Relaxed structures from a DFT study of an In vacancy near the interface of Al2O3 on cation-terminated In0.5Ga0.5As(001)

They can include metastable forms and reference structures, such as a clean host or a free molecule. Learned potentials proposed many of the starting structures, and made any amorphous part.

A periodic cell (Al58As48Ga28H2In27O98, charge -1, net moment 2 μB), relaxed in r2SCAN:
261
Lattice="11.849 0 0 0 11.7451 0 0.4268 0.5867 31.418" pbc="T T T"
In 6.524 5.658 0.044
In 0.485 0.106 0.123
Ga 9.081 3.136 0.093
O 7.875 10.6 0.161
Ga 2.664 3.319 0.3
In 11.405 6.597 0.308
In 6.113 0.047 0.497
Ga 2.933 9.169 0.886
Ga 8.977 9.287 0.893
As 4.379 4.763 1.542
As 7.634 1.829 1.653
As 10.262 4.672 1.689
As 1.556 7.47 1.832
As 7.52 7.494 1.782
As 1.668 1.688 1.891
As 10.557 10.788 1.916
As 4.39 10.647 2.08
In 5.907 3.272 3.102
Ga 9.03 0.43 3.236
Ga 3.087 6.085 3.227
Ga 8.889 6.074 3.24
In 11.859 3.164 3.256
In 5.989 8.981 3.344
In 0.153 9.144 3.348
Ga 2.915 0.331 3.51
As 10.323 7.589 4.636
As 7.657 10.588 4.614
As 4.431 1.811 4.742
As 1.679 4.652 4.696
As 7.51 4.663 4.69
As 4.304 7.607 4.783
As 10.334 1.72 4.854
As 1.519 10.633 4.984
In 6.054 0.286 6.128
Ga 8.918 3.232 6.131
In 11.923 6.173 6.146
Ga 9.169 9.252 6.103
Ga 2.968 3.158 6.225
In 6.013 6.188 6.207
Ga 2.994 9.154 6.23
In 11.242 11.515 6.694
As 1.513 1.566 7.511
As 7.715 7.724 7.549
As 7.604 1.777 7.629
As 4.367 4.698 7.629
As 10.354 4.661 7.605
As 4.466 10.557 7.636
As 1.646 7.654 7.753
Ga 9.208 0.295 8.86
As 11.962 9.213 8.937
Ga 3.012 0.293 8.988
In 0.151 3.176 9.05
Ga 9.06 6.228 8.991
In 6.012 3.256 9.085
Ga 3.085 6.144 9.15
In 6.099 9.103 9.085
As 7.773 10.599 10.439
As 4.418 1.716 10.517
As 10.374 1.762 10.546
As 7.695 4.75 10.506
As 10.538 7.689 10.462
As 1.655 10.437 10.471
As 1.706 4.678 10.554
As 4.504 7.591 10.555
In 6.136 0.293 11.917
Ga 9.052 9.101 11.925
In 11.938 0.241 11.987
Ga 3.081 3.208 11.969
Ga 9.035 3.265 11.977
In 12.007 6.155 12.049
Ga 3.052 8.996 11.952
In 6.111 6.147 12.056
As 4.441 10.526 13.282
As 1.688 1.784 13.426
As 7.664 1.824 13.441
As 4.46 4.653 13.461
As 10.397 4.682 13.52
As 7.744 7.619 13.507
As 10.356 10.499 13.48
As 1.715 7.638 13.553
Ga 3.12 12.013 14.706
In 6.035 9.145 14.819
Ga 9.017 0.308 14.853
Ga 3.106 6.112 14.919
In 6.013 3.191 14.982
In 11.968 3.211 15.044
Ga 9.059 6.097 15.04
In 11.847 9.005 15.046
As 1.655 10.712 16.187
As 4.525 1.477 16.31
As 4.548 7.581 16.344
As 7.483 10.773 16.271
As 10.397 1.596 16.466
As 7.684 4.554 16.503
As 1.801 4.702 16.46
As 10.415 7.458 16.672
Ga 2.938 9.06 17.387
Ga 8.783 9.13 17.474
Ga 3.097 2.912 17.61
In 6.45 6.452 17.774
In 0.45 0.493 17.993
Ga 8.905 2.828 17.98
O 1.567 8.007 18.139
In 6.111 0.402 18.255
In 0.53 6.19 18.279
O 7.415 8.172 18.377
O 1.65 2.129 18.575
O 7.878 1.505 18.911
O 4.362 3.34 18.931
H 9.675 3.698 19.009
O 2.854 10.028 19.075
O 8.781 10.183 19.101
O 3.396 6.031 19.5
O 4.368 0.711 19.591
Al 1.395 8.996 19.571
Al 7.259 9.308 19.743
O 5.763 10.259 19.662
O 0.76 4.631 19.751
Al 4.611 4.85 19.771
O 6.1 5.845 19.776
O 11.546 9.35 19.826
O 11.695 11.778 19.935
Al 1.189 2.963 20.059
Al 10.229 10.652 20.108
Al 4.079 10.797 20.133
O 11.826 6.969 20.459
Al 4.415 2.258 20.563
Al 8.052 1.487 20.731
O 11.509 2.512 20.823
O 6.314 2.218 20.885
O 2.302 8.331 20.94
Al 3.135 6.822 20.986
O 9.616 0.501 21.1
O 2.638 2.939 21.08
Al 0.496 5.522 21.235
O 7.237 8.221 21.182
Al 6.237 6.725 21.346
Al 11.049 8.35 21.325
O 4.792 4.038 21.363
O 9.631 9.546 21.39
O 8.609 3.106 21.493
Al 11.471 0.847 21.611
O 3.232 10.631 21.791
Al 10.337 3.292 21.944
Al 6.748 3.701 21.899
O 7.387 11.939 21.909
O 2.162 5.669 21.981
O 4.59 6.94 21.974
O 4.346 1.212 22.166
O 10.999 4.919 22.226
O 6.968 5.451 22.348
O 1.288 0.934 22.382
Al 3.108 4.088 22.429
O 9.938 7.401 22.464
Al 8.537 8.562 22.483
O 0.377 9.055 22.518
Al 2.195 9.259 22.461
Al 6.026 1.097 22.603
Al 9.025 11.503 22.793
Al 2.914 12.12 22.814
O 10.908 11.444 23.006
O 11.047 2.338 23.263
O 6.564 2.704 23.347
Al 10.315 6.036 23.484
O 1.643 3.753 23.604
O 2.917 8.108 23.626
O 4.197 4.759 23.692
O 8.593 9.972 23.653
Al 1.071 2.066 23.79
Al 3.84 6.567 23.798
O 7.643 7.697 23.821
Al 11.842 10.229 23.81
O 8.884 1.165 23.945
Al 7.304 5.998 24.039
O 1.826 10.338 24.063
O 8.983 5.184 24.237
O 6.213 0.466 24.371
O 2.834 1.294 24.357
O 11.783 6.364 24.443
Al 7.377 1.782 24.587
Al 1.214 5.109 24.729
O 5.315 6.825 24.723
Al 10.342 1.694 24.916
Al 2.433 8.983 25.093
Al 8.207 8.952 25.087
O 12.123 1.449 25.235
Al 5.066 4.658 25.246
O 6.826 4.797 25.244
O 2.658 5.95 25.243
O 11.051 9.566 25.233
O 6.385 9.557 25.382
O 9.502 7.576 25.556
Al 8.563 4.154 25.721
Al 11.43 7.775 25.709
O 10.271 3.372 25.801
Al 3.725 1.469 25.888
Al 5.427 8.171 25.887
Al 6.116 11.239 25.86
O 7.867 2.528 26.045
O 4.653 3.036 25.969
O 1.272 8.323 26.212
O 3.757 8.757 26.215
O 9.776 0.512 26.291
O 1.065 4.305 26.312
O 4.605 11.811 26.536
O 8.616 9.716 26.683
Al 10.312 10.516 26.698
Al 0.773 1.048 26.843
O 4.548 5.373 26.9
Al 2.643 5.112 27.025
O 2.424 1.496 27.127
Al 11.453 3.668 27.11
O 11.163 6.576 27.064
Al 9.397 6.67 27.065
O 6.588 7.486 27.082
O 12.129 11.174 27.066
O 6.98 12.062 27.217
O 8.727 5.07 27.256
Al 8.482 1.308 27.391
Al 2.629 8.101 27.603
Al 4.875 3.673 27.746
O 11.576 2.061 27.876
O 1.937 6.461 27.982
Al 7.644 8.866 28.032
Al 5.61 6.354 28.136
O 3.125 3.818 28.216
O 10.84 9.457 28.213
O 4.183 7.57 28.421
O 6.056 9.726 28.423
Al 5.444 12.106 28.37
O 4.935 2.096 28.471
O 8.72 2.701 28.525
O 6.261 4.644 28.489
Al 12.129 6.215 28.468
O 8.875 7.49 28.469
Al 0.399 10.397 28.617
Al 8.002 4.258 28.732
O 11.78 4.498 28.699
O 1.994 9.523 28.696
Al 3.102 1.957 28.773
O 9.273 12.095 28.859
O 3.731 11.905 29.148
Al 10.663 1.355 29.265
Al 5.213 8.584 29.438
Al 9.997 8.492 29.474
O 8.451 9.543 29.503
O 6.21 7.139 29.75
O 11.451 7.2 29.694
O 11.812 11.738 29.737
Al 3.045 10.482 29.785
Al 8.103 11.196 29.821
O 1.729 2.124 29.923
O 6.529 12.027 29.854
Al 0.655 3.535 30.046
O 8.333 4.787 30.439
O 10.906 2.666 30.562
O 4.209 9.397 30.6
H 4.109 3.228 30.739
O 1.502 4.652 31.086
O 10.427 8.801 31.202
O 2.163 10.782 31.269

A periodic cell (Al58As48Ga28H2In27O98, net moment 1 μB), relaxed in r2SCAN:
261
Lattice="11.849 0 0 0 11.7451 0 0.4268 0.5867 31.418" pbc="T T T"
In 6.556 5.638 0.03
In 0.509 0.119 0.076
Ga 9.122 3.123 0.103
O 7.921 10.591 0.136
Ga 2.688 3.333 0.249
In 11.463 6.588 0.279
In 6.18 0.055 0.471
Ga 2.966 9.174 0.879
Ga 9.008 9.267 0.862
As 4.425 4.749 1.542
As 7.698 1.8 1.688
As 10.296 4.694 1.683
As 1.73 1.69 1.844
As 1.601 7.463 1.838
As 7.571 7.464 1.782
As 10.6 10.764 1.89
As 4.497 10.617 2.046
In 5.978 3.279 3.098
Ga 9.086 0.342 3.247
In 0.102 3.227 3.174
Ga 3.168 6.101 3.224
Ga 8.927 6.058 3.269
In 0.14 9.107 3.327
Ga 3.079 0.371 3.394
In 6.072 8.961 3.364
As 4.529 1.808 4.744
As 7.571 4.619 4.739
As 1.743 4.675 4.681
As 10.357 7.56 4.686
As 7.749 10.519 4.71
As 10.371 1.799 4.752
As 4.407 7.578 4.815
As 1.76 10.561 4.777
In 0.149 0.304 6.193
In 6.116 0.252 6.154
Ga 3.112 3.249 6.176
Ga 8.974 3.191 6.211
In 0.122 6.143 6.179
Ga 9.067 9.008 6.226
Ga 3.106 9.143 6.239
In 6.085 6.143 6.279
As 1.747 1.781 7.635
As 10.389 4.631 7.626
As 7.68 1.676 7.699
As 4.401 4.711 7.694
As 1.656 7.73 7.691
As 10.523 10.46 7.724
As 4.526 10.552 7.666
As 7.755 7.574 7.761
Ga 3.097 0.285 9.048
In 0.147 3.224 9.137
In 6.013 3.179 9.117
Ga 9.06 0.198 9.196
Ga 2.98 6.144 9.175
In 6.081 9.045 9.157
As 11.944 8.971 9.199
Ga 9.216 6.101 9.257
As 1.622 10.51 10.412
As 4.366 1.755 10.584
As 10.36 1.755 10.596
As 7.623 4.681 10.557
As 1.447 4.909 10.65
As 4.415 7.585 10.576
As 7.734 10.427 10.649
In 11.17 6.661 11.606
In 6.056 0.267 12.009
Ga 2.918 3.328 11.964
Ga 2.908 8.976 11.961
In 11.899 11.96 12.039
Ga 8.967 3.25 12.052
In 6.036 6.133 12.065
Ga 9.12 8.915 12.156
As 1.425 7.553 13.347
As 4.319 10.508 13.289
As 1.62 1.819 13.422
As 10.348 4.775 13.435
As 7.591 1.812 13.481
As 4.36 4.673 13.457
As 7.615 7.571 13.61
As 10.315 10.517 13.563
Ga 3.045 0.293 14.717
Ga 2.923 6.151 14.816
Ga 8.959 0.342 14.911
In 5.924 9.173 14.861
In 5.916 3.207 14.983
In 11.903 3.301 14.995
In 11.836 8.976 15.048
Ga 8.977 6.027 15.063
As 1.592 10.724 16.19
As 4.471 1.474 16.31
As 4.42 7.569 16.297
As 7.433 10.77 16.286
As 1.739 4.733 16.448
As 10.35 1.677 16.453
As 7.578 4.545 16.525
As 10.353 7.438 16.656
Ga 2.879 9.075 17.386
Ga 8.734 9.108 17.473
Ga 3.057 2.933 17.598
In 6.344 6.474 17.756
In 0.392 0.533 17.972
Ga 8.841 2.858 17.994
O 1.514 8.015 18.139
In 6.079 0.402 18.267
In 0.455 6.209 18.28
O 7.336 8.177 18.36
O 1.615 2.148 18.559
O 7.856 1.498 18.911
O 4.333 3.342 18.917
H 9.603 3.745 19.016
O 2.822 10.026 19.076
O 8.752 10.157 19.101
O 3.388 6.036 19.492
O 4.339 0.711 19.585
Al 1.366 8.993 19.58
O 0.739 4.642 19.741
Al 7.221 9.301 19.742
O 5.734 10.262 19.669
Al 4.592 4.845 19.765
O 6.079 5.844 19.766
O 11.522 9.356 19.842
O 11.657 11.786 19.906
Al 1.167 2.974 20.051
Al 10.201 10.647 20.103
Al 4.049 10.795 20.131
O 11.802 6.974 20.46
Al 4.391 2.256 20.558
Al 8.036 1.48 20.733
O 11.49 2.513 20.813
O 6.296 2.211 20.883
O 2.285 8.325 20.941
Al 3.123 6.821 20.98
O 9.598 0.497 21.1
O 2.618 2.941 21.07
Al 0.483 5.527 21.23
O 7.22 8.215 21.181
Al 6.223 6.717 21.338
Al 11.029 8.355 21.333
O 4.777 4.032 21.354
O 9.608 9.555 21.401
O 8.593 3.101 21.492
Al 11.453 0.845 21.599
O 3.214 10.625 21.789
Al 10.322 3.293 21.939
Al 6.737 3.694 21.893
O 7.371 11.933 21.911
O 2.149 5.667 21.975
O 4.578 6.935 21.973
O 4.329 1.209 22.159
O 10.989 4.919 22.221
O 6.957 5.445 22.342
O 1.274 0.929 22.371
Al 3.096 4.085 22.421
O 9.922 7.403 22.467
Al 8.517 8.561 22.485
O 0.364 9.053 22.523
Al 2.182 9.251 22.463
Al 6.01 1.095 22.597
Al 9.011 11.494 22.791
Al 2.9 12.113 22.806
O 10.896 11.446 23.008
O 11.038 2.335 23.253
O 6.549 2.702 23.346
Al 10.313 6.036 23.481
O 1.637 3.749 23.599
O 2.912 8.103 23.63
O 4.191 4.753 23.683
O 8.58 9.969 23.664
Al 1.062 2.064 23.777
Al 3.84 6.563 23.789
O 7.633 7.691 23.827
Al 11.834 10.231 23.81
O 8.868 1.165 23.943
Al 7.307 5.988 24.03
O 1.819 10.334 24.065
O 8.984 5.176 24.232
O 2.827 1.285 24.35
O 6.197 0.465 24.37
O 11.786 6.362 24.436
Al 7.362 1.781 24.588
Al 1.215 5.105 24.723
O 5.31 6.81 24.727
Al 10.341 1.679 24.895
Al 8.208 8.941 25.091
Al 2.432 8.982 25.095
O 12.121 1.443 25.225
Al 5.067 4.655 25.233
O 6.829 4.787 25.239
O 2.664 5.937 25.246
O 11.051 9.558 25.234
O 6.386 9.546 25.392
O 9.504 7.564 25.552
Al 8.565 4.142 25.708
Al 11.435 7.769 25.701
O 10.267 3.355 25.789
Al 6.111 11.229 25.85
Al 3.726 1.459 25.872
Al 5.429 8.157 25.887
O 4.656 3.028 25.961
O 7.859 2.518 26.057
O 1.276 8.316 26.216
O 3.759 8.752 26.217
O 9.78 0.497 26.274
O 1.066 4.3 26.306
O 4.607 11.805 26.539
O 8.623 9.697 26.694
Al 10.316 10.504 26.697
Al 0.775 1.042 26.831
O 4.564 5.36 26.903
Al 2.652 5.102 27.013
O 2.428 1.484 27.119
Al 11.452 3.659 27.091
Al 9.405 6.649 27.054
O 11.17 6.564 27.052
O 6.597 7.473 27.085
O 12.13 11.17 27.065
O 6.982 12.047 27.21
O 8.746 5.042 27.254
Al 8.492 1.28 27.368
Al 2.635 8.093 27.6
Al 4.89 3.661 27.732
O 11.589 2.06 27.872
O 1.952 6.448 27.98
Al 7.658 8.836 28.033
Al 5.626 6.331 28.13
O 3.134 3.805 28.205
O 10.851 9.446 28.216
Al 12.141 6.201 28.446
O 4.195 7.559 28.42
O 6.084 9.711 28.446
Al 5.452 12.1 28.359
O 4.949 2.089 28.471
O 8.808 2.665 28.535
O 6.293 4.615 28.482
O 8.892 7.459 28.469
Al 0.398 10.404 28.619
Al 8.037 4.22 28.725
O 11.781 4.489 28.688
O 1.994 9.52 28.703
Al 3.115 1.948 28.752
O 9.277 12.049 28.826
O 3.744 11.897 29.148
Al 10.617 1.385 29.235
Al 5.225 8.564 29.438
Al 10.019 8.466 29.464
O 8.466 9.498 29.521
O 11.468 7.176 29.685
O 11.8 11.758 29.731
O 6.217 7.112 29.754
Al 3.058 10.472 29.778
Al 8.113 11.157 29.793
O 6.554 12.023 29.843
O 1.76 2.132 29.926
Al 0.67 3.536 30.022
O 8.354 4.743 30.447
O 10.926 2.666 30.57
O 4.218 9.381 30.6
H 4.161 3.295 30.691
O 1.51 4.66 31.073
O 10.477 8.79 31.191
O 2.193 10.79 31.276

A periodic cell (Al58As48Ga28H2In27O98, charge -3), relaxed in r2SCAN:
261
Lattice="11.849 0 0 0 11.7451 0 0.4268 0.5867 31.418" pbc="T T T"
In 0.487 0.099 0.149
Ga 9.087 3.148 0.113
In 6.529 5.668 0.063
O 7.898 10.608 0.155
Ga 2.695 3.313 0.294
In 11.412 6.633 0.312
In 6.138 0.063 0.497
Ga 2.926 9.165 0.899
Ga 8.983 9.286 0.906
As 4.4 4.753 1.536
As 7.66 1.825 1.671
As 10.266 4.711 1.681
As 7.546 7.486 1.796
As 1.694 1.688 1.875
As 1.552 7.472 1.856
As 10.566 10.775 1.936
As 4.432 10.629 2.044
In 5.941 3.281 3.126
In 0.057 3.232 3.208
Ga 3.113 6.079 3.242
Ga 9.034 0.386 3.276
Ga 8.925 6.104 3.307
In 6.015 8.98 3.367
In 0.104 9.113 3.405
Ga 2.997 0.333 3.462
As 4.471 1.798 4.74
As 7.547 4.645 4.717
As 1.693 4.667 4.693
As 7.667 10.56 4.665
As 10.336 1.822 4.773
As 4.336 7.59 4.766
As 10.321 7.582 4.757
As 1.699 10.544 4.873
In 6.042 0.245 6.184
Ga 3.037 3.205 6.201
Ga 8.955 3.248 6.228
In 5.999 6.148 6.219
In 11.815 0.206 6.314
In 0.201 6.239 6.274
Ga 2.975 8.994 6.349
Ga 9.044 9.176 6.251
As 1.677 1.72 7.648
As 10.349 4.723 7.641
As 7.621 7.64 7.632
As 7.619 1.732 7.659
As 4.394 4.67 7.656
As 4.414 10.551 7.655
As 1.514 7.803 7.901
As 10.486 10.335 7.862
Ga 9.036 0.186 9.021
Ga 2.984 6.201 9.017
In 6.009 3.207 9.117
In 11.924 3.209 9.109
In 6.007 9.079 9.122
Ga 2.955 0.177 9.172
Ga 9.075 6.263 9.153
As 10.543 7.852 10.343
As 1.442 10.303 10.286
As 4.381 1.727 10.548
As 7.648 4.717 10.53
As 10.342 1.691 10.563
As 1.661 4.731 10.554
As 4.403 7.569 10.561
As 7.625 10.545 10.569
Ga 2.921 9.108 11.836
In 11.852 6.254 11.936
Ga 9.034 8.977 11.91
In 12.009 11.887 11.916
In 6.037 0.298 11.992
Ga 3.012 3.231 11.958
Ga 9.002 3.226 11.97
In 6.047 6.15 12.033
As 4.367 10.492 13.307
As 1.637 1.778 13.419
As 10.308 10.49 13.437
As 7.631 1.809 13.465
As 4.408 4.655 13.46
As 10.373 4.673 13.49
As 1.661 7.643 13.486
As 7.67 7.592 13.539
Ga 3.065 12.007 14.694
Ga 9.002 0.28 14.835
In 5.979 9.132 14.823
Ga 3.035 6.135 14.869
In 5.968 3.192 14.96
In 11.932 3.21 15.009
Ga 9.009 6.059 15.007
In 11.803 8.992 14.975
As 1.598 10.695 16.179
As 4.486 1.473 16.301
As 4.489 7.57 16.346
As 7.459 10.753 16.27
As 1.768 4.696 16.438
As 10.363 1.598 16.457
As 7.637 4.537 16.507
As 10.377 7.444 16.639
Ga 2.888 9.055 17.377
Ga 8.755 9.107 17.465
Ga 3.071 2.918 17.593
In 6.405 6.449 17.75
In 0.42 0.502 17.961
Ga 8.877 2.833 17.963
In 6.09 0.403 18.212
In 0.469 6.178 18.22
O 1.542 7.981 18.156
O 7.388 8.151 18.383
O 1.634 2.125 18.578
O 7.857 1.503 18.911
O 4.338 3.332 18.936
H 9.646 3.69 19.012
O 2.816 10.021 19.083
O 8.758 10.158 19.114
O 3.398 6.027 19.507
O 4.36 0.698 19.601
Al 1.371 8.975 19.576
O 0.741 4.639 19.745
Al 7.229 9.293 19.735
O 5.727 10.222 19.682
Al 4.607 4.842 19.764
O 6.096 5.833 19.78
O 11.527 9.349 19.843
O 11.673 11.774 19.92
Al 1.174 2.972 20.048
Al 10.21 10.643 20.097
Al 4.056 10.783 20.122
Al 4.396 2.252 20.549
O 11.813 6.983 20.486
Al 8.039 1.485 20.719
O 11.503 2.509 20.833
O 6.301 2.217 20.892
Al 3.127 6.821 20.983
O 2.292 8.328 20.951
O 9.605 0.504 21.099
O 2.619 2.941 21.081
Al 0.488 5.528 21.224
O 7.23 8.215 21.19
Al 6.227 6.72 21.339
Al 11.037 8.357 21.339
O 4.78 4.037 21.364
O 9.623 9.564 21.415
O 8.598 3.105 21.497
Al 11.465 0.831 21.581
O 3.217 10.635 21.799
Al 10.328 3.29 21.944
Al 6.737 3.702 21.894
O 7.378 11.941 21.909
O 2.154 5.67 21.984
O 4.581 6.942 21.98
O 4.332 1.225 22.169
O 10.99 4.92 22.221
O 1.273 0.933 22.382
Al 3.102 4.088 22.422
O 6.959 5.452 22.352
O 9.922 7.407 22.477
Al 8.521 8.567 22.487
O 0.367 9.06 22.532
Al 2.185 9.262 22.464
Al 6.016 1.106 22.587
Al 9.019 11.498 22.782
Al 2.904 12.129 22.807
O 10.903 11.454 23.007
O 11.035 2.365 23.284
O 6.555 2.709 23.347
Al 10.312 6.033 23.478
O 1.638 3.753 23.606
O 2.908 8.112 23.633
O 4.187 4.762 23.69
O 8.577 9.976 23.663
Al 1.05 2.071 23.783
Al 3.831 6.57 23.789
O 7.632 7.698 23.832
Al 11.834 10.239 23.816
O 8.88 1.161 23.941
Al 7.306 5.997 24.037
O 1.815 10.34 24.077
O 8.981 5.185 24.242
O 6.205 0.468 24.362
O 2.823 1.294 24.356
O 11.775 6.363 24.445
Al 7.373 1.779 24.575
Al 1.207 5.107 24.727
O 5.298 6.825 24.729
Al 10.334 1.696 24.915
Al 2.421 8.985 25.098
Al 8.198 8.953 25.091
O 12.116 1.445 25.234
Al 5.058 4.67 25.243
O 6.82 4.803 25.246
O 2.649 5.949 25.244
O 11.043 9.569 25.235
O 6.373 9.557 25.383
O 9.496 7.579 25.564
Al 8.556 4.154 25.726
Al 11.42 7.774 25.712
O 10.262 3.373 25.814
Al 6.109 11.243 25.85
Al 3.72 1.472 25.882
Al 5.416 8.171 25.891
O 7.862 2.525 26.033
O 4.646 3.042 25.962
O 1.262 8.32 26.216
O 3.746 8.759 26.22
O 9.77 0.511 26.287
O 1.058 4.303 26.311
O 4.599 11.812 26.526
O 8.607 9.719 26.684
Al 10.305 10.518 26.7
Al 0.771 1.048 26.841
O 4.543 5.376 26.9
Al 2.638 5.112 27.023
O 2.422 1.495 27.124
Al 11.451 3.666 27.116
O 11.157 6.57 27.066
Al 9.391 6.67 27.071
O 6.581 7.487 27.081
O 12.127 11.174 27.069
O 6.977 12.06 27.207
O 8.715 5.073 27.26
Al 8.477 1.31 27.388
Al 2.622 8.1 27.608
Al 4.871 3.672 27.741
O 11.57 2.056 27.873
O 1.931 6.459 27.982
Al 7.634 8.869 28.033
Al 5.607 6.354 28.141
O 3.122 3.815 28.207
O 10.835 9.458 28.206
O 4.178 7.566 28.422
O 6.043 9.726 28.419
Al 5.448 12.1 28.37
O 4.934 2.091 28.456
O 8.688 2.702 28.515
O 6.252 4.644 28.489
Al 12.123 6.213 28.474
O 8.869 7.495 28.47
Al 0.396 10.395 28.62
Al 7.992 4.26 28.742
O 11.781 4.495 28.702
O 1.991 9.522 28.696
Al 3.102 1.953 28.773
O 9.284 12.102 28.853
O 3.736 11.898 29.144
Al 10.682 1.347 29.276
Al 5.208 8.581 29.441
Al 9.994 8.499 29.473
O 8.447 9.551 29.494
O 6.212 7.142 29.748
O 11.445 7.207 29.69
O 11.817 11.729 29.745
Al 3.045 10.48 29.791
Al 8.118 11.204 29.823
O 6.543 12.032 29.845
O 1.72 2.112 29.903
Al 0.664 3.531 30.053
O 8.337 4.787 30.439
O 10.91 2.667 30.56
O 4.199 9.387 30.599
H 4.109 3.21 30.704
O 1.532 4.647 31.069
O 10.442 8.835 31.184
O 2.162 10.779 31.269
